DFT results

[r2SCAN+D3(BJ)-ATM] MAX-phase Ti₂CGe, (101̄0) biaxial strain, ε_∥ = +1.5%, ε_⊥ = 0: density of states within about 0.2 eV of the Fermi level = 0.401 states/eV per atom, energy relative to the unstrained cell = 7.609 meV/atom, mean in-plane stress, positive in tension = 5.901 GPa
[TASK] CaGa₃Al [I4mm], at p = 2 GPa: density of states within about 0.2 eV of the Fermi level = 0.159 states/eV per atom